{"formula": "Sn2S3Se", "sg": "Pmn21", "xc": "DFT-LDA", "theoretical smallest direct gap [eV]": 0.446}
{"formula": "LaNi2P2", "sg": "#139", "xc": "DFT (PBEsol)", "formation energy [eV per atom]": -1.1}